Calculated properties

We ran GFN1-xTB (tight binding) on tungsten molybdenum sulfide (WMoS4) [Pmma, no. 51] (remark: doubtful: it relaxed to a cell whose proportions differ from the given one's by over 8%) and found that its hole conductivity effective mass (directional harmonic mean) is 0.811 m₀.

When SiGe [P21/m, no. 11] is calculated with GFN1-xTB (tight binding), the hole conductivity effective mass (directional harmonic mean) is 0.172 m₀.

We ran PBE on lanthanum bismuth aluminum oxide (La2BiAlO6) [C2/m, no. 12] and found that its hole conductivity effective mass (directional harmonic mean) is 2.022 m₀.

When barium lead zirconium oxide (BaPbZr2O6) [Pmm2, no. 25] is calculated with LDA (remark: doubtful), the hole conductivity effective mass (directional harmonic mean) is 1.690 m₀.

When Sb2WO6 [Aea2] is calculated with PBEsol, the hole conductivity effective mass (directional harmonic mean) is 1.841 m₀.

When SnGeSeTe [Pm] (+3.6% shear strain between [100] and [010]) is calculated with LDA (remark: doubtful: the gap is so narrow that the bands may be inverted), the hole conductivity effective mass (directional harmonic mean) is 0.257 m₀.

When Rb3Sb [Fm-3m] (at 2 GPa) is calculated with LDA, the hole conductivity effective mass (directional harmonic mean) is 0.668 m₀.

We ran GFN1-xTB (tight binding) on WMoS2Se2 [P-6m2] (remark: doubtful: it relaxed to a cell whose proportions differ from the given one's by over 8%) and found that its hole conductivity effective mass (directional harmonic mean) is 1.050 m₀, its shear modulus (VRH average) is 29.83 GPa, its Hill Young's modulus EH is 75.52 GPa, its stiffness matrix element C11 is 166.6 GPa and its stiffness matrix element C12 is 31.82 GPa.

We ran PBE on Mg4Cd4S5Se3 [R3m] (on the lattice of Mg4Zn4S5Se3) and found that its hole conductivity effective mass (directional harmonic mean) is 0.447 m₀.

We ran PW91 on scandium titanium oxide (Sc4Ti3O12) [R-3, no. 148] and found that its hole conductivity effective mass (directional harmonic mean) is 1.010 m₀.

When zirconium platinum sulfide (ZrPtS4) [P2/m, no. 10] is calculated with PBE+D3(BJ), the hole conductivity effective mass (directional harmonic mean) is 0.521 m₀.

When GaAl2As3 [Imm2] (at 3 GPa) is calculated with GLLB-SC, the hole conductivity effective mass (directional harmonic mean) is 0.243 m₀.

When Ge4SSe2Te [Pm, no. 6] (ε_biax = -1% in the (001) plane) is calculated with rev-vdW-DF2, the hole conductivity effective mass (directional harmonic mean) is 0.270 m₀, the ΔE vs. the undeformed cell is 1.552 meV per atom and the average in-plane stress (tensile positive) is -0.953 GPa.

We ran WC on Ge4SSe3 [Pm, no. 6] (remark: doubtful) and found that its hole conductivity effective mass (directional harmonic mean) is 0.611 m₀.

We ran PBE on PbWO5 [Pc] (on the lattice of SnWO5) (remark: doubtful) and found that its hole conductivity effective mass (directional harmonic mean) is 2.587 m₀.

When Mo2TeS3 [Cm, no. 8] is calculated with optB88-vdW, the hole conductivity effective mass (directional harmonic mean) is 0.939 m₀.